- Os₂Al₃ (I4/mmm, tetragonal): DFT-PBE bulk modulus 202 GPa